Mg₄Ti₂O₃N₃ (space group P3̄m1) / r2SCAN, for the best-conducting or the mean polarisation / photon energy at which the interband ε2 reaches 1 for the best-conducting or the mean polarization: 0.89 eV
Na₂Ca₂N (space group R3̄m) / r2SCAN+rVV10, for the best-conducting or the mean polarisation / photon energy at which the interband ε2 reaches 1 for the best-conducting or the mean polarization: 1.47 eV / lowest plasmon resonance energy (max-conductivity or avg. polarization): 2.81 eV
KMgSbTe (space group P4/nmm) / r2SCAN, for the best-conducting or the mean polarisation / photon energy at which the interband ε2 reaches 1 for the best-conducting or the mean polarization: 0.52 eV / lowest plasmon resonance energy (max-conductivity or avg. polarization): 2.88 eV
LuSe2 (space group P21/c) / r2SCAN, for the best-conducting or the mean polarisation / photon energy at which the interband ε2 reaches 1 for the best-conducting or the mean polarization: 0.73 eV
InGa₂SnO₆ (space group Pnnm) / r2SCAN, for the best-conducting or the mean polarisation / photon energy at which the interband ε2 reaches 1 for the best-conducting or the mean polarization: 1.19 eV / lowest plasmon resonance energy (max-conductivity or avg. polarization): 1.23 eV
K₂AgAu (space group Pmma) / r2SCAN+rVV10, for the best-conducting or the mean polarisation / photon energy at which the interband ε2 reaches 1 for the best-conducting or the mean polarization: 0.31 eV
LaMg₂N₂ (space group P3̄m1) / r2SCAN, for the best-conducting or the mean polarisation / photon energy at which the interband ε2 reaches 1 for the best-conducting or the mean polarization: 1.17 eV / lowest plasmon resonance energy (max-conductivity or avg. polarization): 1.99 eV
BaSr8La3O12 (space group P4/mmm) / r2SCAN, for the best-conducting or the mean polarisation / photon energy at which the interband ε2 reaches 1 for the best-conducting or the mean polarization: 0.71 eV / lowest plasmon resonance energy (max-conductivity or avg. polarization): 1.76 eV
HgInO₂ (space group R3̄m) / r2SCAN, for the best-conducting or the mean polarisation / photon energy at which the interband ε2 reaches 1 for the best-conducting or the mean polarization: 2.84 eV / lowest plasmon resonance energy (max-conductivity or avg. polarization): 1.28 eV
Ba2SnSbO6 (space group Fm-3m) / r2SCAN+rVV10, for the best-conducting or the mean polarisation / photon energy at which the interband ε2 reaches 1 for the best-conducting or the mean polarization: 0.64 eV / lowest plasmon resonance energy (max-conductivity or avg. polarization): 1.88 eV
In4Ge4O13F (space group F-43m) / r2SCAN, for the best-conducting or the mean polarisation / photon energy at which the interband ε2 reaches 1 for the best-conducting or the mean polarization: 0.67 eV / lowest plasmon resonance energy (max-conductivity or avg. polarization): 1.24 eV
Y2NH2 (space group P-3m1) / r2SCAN+D4, for the best-conducting or the mean polarisation / photon energy at which the interband ε2 reaches 1 for the best-conducting or the mean polarization: 0.96 eV
Ba4Bi3TeO12 (space group R-3) / r2SCAN+rVV10, for the best-conducting or the mean polarisation / photon energy at which the interband ε2 reaches 1 for the best-conducting or the mean polarization: 0.93 eV / lowest plasmon resonance energy (max-conductivity or avg. polarization): 0.64 eV
Ca₃YCu₄O₈ (space group I4/mmm) / r2SCAN, for the best-conducting or the mean polarisation / photon energy at which the interband ε2 reaches 1 for the best-conducting or the mean polarization: 0.36 eV / lowest plasmon resonance energy (max-conductivity or avg. polarization): 2.16 eV
ScSnS₂ (space group R3̄m) / r2SCAN+rVV10, for the best-conducting or the mean polarisation / photon energy at which the interband ε2 reaches 1 for the best-conducting or the mean polarization: 0.31 eV
K₂GeH₃ (space group P3m1) / r2SCAN, for the best-conducting or the mean polarisation / photon energy at which the interband ε2 reaches 1 for the best-conducting or the mean polarization: 0.65 eV / lowest plasmon resonance energy (max-conductivity or avg. polarization): 1.70 eV
Sr₂Ag₄Nb₃O₁₀ (space group Cmmm) / r2SCAN+rVV10, for the best-conducting or the mean polarisation / photon energy at which the interband ε2 reaches 1 for the best-conducting or the mean polarization: 3.38 eV / lowest plasmon resonance energy (max-conductivity or avg. polarization): 1.76 eV
CsAu₃ (space group R3̄m) / r2SCAN, for the best-conducting or the mean polarisation / photon energy at which the interband ε2 reaches 1 for the best-conducting or the mean polarization: 1.02 eV
CaY₃O₂N₂ (space group R3̄m) / r2SCAN, for the best-conducting or the mean polarisation / photon energy at which the interband ε2 reaches 1 for the best-conducting or the mean polarization: 0.69 eV / lowest plasmon resonance energy (max-conductivity or avg. polarization): 2.09 eV
NaLiY₃Te₂Se₃ (space group R3m) / r2SCAN+rVV10, for the best-conducting or the mean polarisation / photon energy at which the interband ε2 reaches 1 for the best-conducting or the mean polarization: 0.99 eV / lowest plasmon resonance energy (max-conductivity or avg. polarization): 0.99 eV
Ag₆GeO₄(SO₄) (space group I4₁/amd) / r2SCAN, for the best-conducting or the mean polarisation / photon energy at which the interband ε2 reaches 1 for the best-conducting or the mean polarization: 1.30 eV
1T-titanium(IV) selenide, wavelength: 700, thickness: 10 / r2SCAN+D4, for the best-conducting or the mean polarisation / photon energy at which the interband ε2 reaches 1 for the best-conducting or the mean polarization: 0.39 eV
Zn3Ga9O16 (space group P-4m2) / r2SCAN, for the best-conducting or the mean polarisation / photon energy at which the interband ε2 reaches 1 for the best-conducting or the mean polarization: 5.57 eV / lowest plasmon resonance energy (max-conductivity or avg. polarization): 1.43 eV
Sc2SbBr2 (space group P-3m1), wavelength: 555, thickness: 200 / PBEsol, for the best-conducting or the mean polarisation / photon energy at which the interband ε2 reaches 1 for the best-conducting or the mean polarization: 0.72 eV
RbNaMgSb (space group P4/nmm) / r2SCAN, for the best-conducting or the mean polarisation / photon energy at which the interband ε2 reaches 1 for the best-conducting or the mean polarization: 1.71 eV / lowest plasmon resonance energy (max-conductivity or avg. polarization): 1.12 eV
MgTaN₂ (space group R3̄m) / r2SCAN, for the best-conducting or the mean polarisation / photon energy at which the interband ε2 reaches 1 for the best-conducting or the mean polarization: 2.68 eV / lowest plasmon resonance energy (max-conductivity or avg. polarization): 2.23 eV
LiSrS (space group P4/nmm) / r2SCAN, for the best-conducting or the mean polarisation / photon energy at which the interband ε2 reaches 1 for the best-conducting or the mean polarization: 1.80 eV / lowest plasmon resonance energy (max-conductivity or avg. polarization): 1.38 eV
Mg₃InO₄ (space group Pm3̄m) / r2SCAN, for the best-conducting or the mean polarisation / photon energy at which the interband ε2 reaches 1 for the best-conducting or the mean polarization: 1.45 eV / lowest plasmon resonance energy (max-conductivity or avg. polarization): 1.42 eV
Sr₃LaGe₄O₁₂ (space group Im3̄m) / r2SCAN+rVV10, for the best-conducting or the mean polarisation / photon energy at which the interband ε2 reaches 1 for the best-conducting or the mean polarization: 5.26 eV / lowest plasmon resonance energy (max-conductivity or avg. polarization): 1.69 eV
Y₂ZrN₃ (space group P3̄m1) / r2SCAN, for the best-conducting or the mean polarisation / photon energy at which the interband ε2 reaches 1 for the best-conducting or the mean polarization: 0.37 eV / lowest plasmon resonance energy (max-conductivity or avg. polarization): 1.95 eV
Sr₂LaO₃ (space group I4/mmm) / r2SCAN+rVV10, for the best-conducting or the mean polarisation / photon energy at which the interband ε2 reaches 1 for the best-conducting or the mean polarization: 2.52 eV / lowest plasmon resonance energy (max-conductivity or avg. polarization): 2.04 eV
Sr₃LaO₄ (space group P4/nmm) / r2SCAN, for the best-conducting or the mean polarisation / photon energy at which the interband ε2 reaches 1 for the best-conducting or the mean polarization: 0.72 eV / lowest plasmon resonance energy (max-conductivity or avg. polarization): 0.72 eV